## Mn2GaGe (I4mm)
r2SCAN meta-GGA results
rigidity modulus: 57 GPa
Young's modulus E: 132 GPa

## Zr$_4$PbC$_3$ (R-3m, #166)
r2SCAN meta-GGA results
rigidity modulus: 91 GPa
Young's modulus E: 229 GPa